DFT results

With N12, we obtain for the (001) surface plane of Co5Pt2 [C2/m] (11.4 Å film) a work function of 4.29 eV. With r2SCAN meta-GGA, we obtain for neutral copper on the palladium site (Cu_Pd) in PdCuAl2 [P4/mmm] (32-atom cell, from the pure elements) a formation energy of 1.48 eV. With HSE06 hybrid DFT, we obtain for the (11-20) surface plane of Pd4Cu3Al2 [P-3m1] (8.4 Å film) (remark: doubtful) a density of states within about 0.2 eV of the Fermi level of 0.259 states/eV per atom. Calculations on the (11-20) surface plane of BeZn4S5 [R3m] (5.6 Å film) with HISS (remark: doubtful: it includes the strain energy of another functional's geometry) yield a surface energy of 0.54 J/m2. Calculations on neutral tantalum on the nickel site (Ta_Ni) in TaNi [P4/mmm] (32-atom cell, Ni-rich) with DFT (PBEsol) yield a formation energy of 1.94 eV. Calculations on a thin (100)-oriented layer of SrTiN2 (about 10 Å thick) with HISS+SOC yield a calculated smallest direct gap of 3.035 eV. With r2SCAN meta-GGA, we obtain for zirconium replacing hafnium (Zr_Hf) (next to 4 C and 2 N) in Hf2NbCN2 [I4mm] (1 in 10) a substitution energy of 0.09 eV. With r2SCAN meta-GGA, we obtain for Ni3Fe2Cu3 [Cmmm] (remark: doubtful: the cell and its end members may not have kept one structure) an energy of mixing from Ni3Cu5 and Ni3Fe5 in the Cmmm structure of 26.65 meV/atom. Calculations on a neutral sulfur monovacancy (V_S) (site 1 of 3) in BaMgSiS4 [P2_1/m] (28-atom cell, from the pure elements) with r2SCAN+SOC yield a formation energy of 2.53 eV. With HSE06 hybrid DFT, we obtain for the (11-20) surface plane of V3AgS6 [R-3] (10.9 Å film) (remark: doubtful) an electron affinity of 5.83 eV. Calculations on the (110) surface plane of NaFeGe2O6 [C2/c] (13.1 Å film) with PET-OMat-S (machine-learned potential) (remark: not the ground state) yield a surface energy of 0.57 J/m2. Calculations on palladium replacing copper (Pd_Cu) in IrCoCuSi [F-43m] (1 in 8) with r2SCAN meta-GGA yield a density of states within about 0.4 eV of the Fermi level of 0.655 states/eV per atom. With SevenNet-l3i5 (machine-learned potential), we obtain for Ba2SrLu4O9 [R32] a shear modulus (Hill average) of 54.72 GPa, a Young's modulus (Hill average) of 140.7 GPa, an elastic constant C11 of 201.4 GPa, an elastic constant C12 of 84.56 GPa, an elastic constant C13 of 50.76 GPa and an elastic constant C33 of 211.6 GPa. Calculations on a nanosheet of ordered GeS0.25Se0.5Te0.25 [Pm] (1 layer) with rVV10 yield a calculated smallest direct gap of 1.152 eV. With DFT (PBEsol), we obtain for the (110) surface of MoPt4 [I4/mmm] (3.9 Å film) a calculated band gap of 0.00 eV. With HSE06 hybrid DFT, we obtain for the (001) surface plane of Ta3WRu2 [Imma] (20.1 Å film) a calculated band gap of 0.00 eV. With PET-OMAD-S (machine-learned potential), we obtain for a neutral palladium monovacancy (V_Pd) in Ca2PtPdSn4 [Amm2] (32-atom cell, from the pure elements) a formation energy of 1.87 eV. Calculations on a thin (100)-oriented layer of IrNi4 (about 8 Å thick ({310} on the underlying cubic axes)) with BEEF-vdW yield a magnetic moment of 0.66 μB/atom. With DFT (PBEsol), we obtain for neutral oxygen at an interstitial site (O_i) in PdS [P-3m1] (under +2% of biaxial strain in the (0001) plane, 36-atom cell, Pd-rich) a formation energy of -0.25 eV. Calculations on La2Ru2Al [Immm] with r2SCAN meta-GGA yield a density of states within about 0.4 eV of the Fermi level of 0.640 states/eV per atom. Calculations on MnCo [Pmma] with DFT (PBEsol) yield a density of states within about 0.4 eV of the Fermi level of 1.129 states/eV per atom. Calculations on WTaPt2 [C2/m] with v2-sregTM yield a density of states within about 0.4 eV of the Fermi level of 0.654 states/eV per atom. With optB88-vdW, we obtain for Hf3NbN4 [C2/c] a density of states within about 0.4 eV of the Fermi level of 0.305 states/eV per atom. With DFT (PBEsol), we obtain for NbNi2Al3 [P4/mmm] (remark: without LO-TO splitting) a highest zone-center phonon of 367 cm-1. Calculations on a thin (11-20)-oriented layer of PdAuSnSb (about 8 Å thick, with Pb for the outermost Sn) with HSE06 hybrid DFT yield a density of states within about 0.2 eV of the Fermi level of 0.348 states/eV per atom. With mBEEF, we obtain for Si7C3Ge4 [P1] a density of states within about 0.4 eV of the Fermi level of 0.058 states/eV per atom. Calculations on the (100) surface plane of Rb2K2OBr2 [I4/mmm] (10.3 Å film) with DFT-LDA yield a calculated smallest direct gap of 1.049 eV. With HSE06+D3(BJ), we obtain for phosphorus replacing germanium (P_Ge) in La2GeI2 [R-3m] (1 in 7) a largest spin moment on one atom of 0.039 μB. With r2SCAN+rVV10+SOC, we obtain for the (10-10) surface plane of FrSnAs [P6_3mc] (11.0 Å film) (remark: doubtful: it includes the strain energy of another functional's geometry) a surface energy of 0.55 J/m2. Calculations on arsenic replacing sulfur (As_S) (site 6 of 8) in TiSn3S8 [P3m1] (1 in 24) with DD-r2SCANH yield a calculated gap between filled and empty levels of 0.000 eV. With DFT (PBEsol), we obtain for rhenium replacing zinc (Re_Zn) (site 3 of 3) in Zn3Mo2O9 [P2_1/m] (1 in 6) (remark: doubtful: two programs disagree under PBEsol) a largest spin moment on one atom of 0.489 μB. With r2SCAN meta-GGA, we obtain for Co3NiSiGe [Pmn2_1] a density of states within about 0.4 eV of the Fermi level of 0.511 states/eV per atom, a spin polarisation near the Fermi level of -26.90 % and a largest spin moment on one atom of 1.166 μB.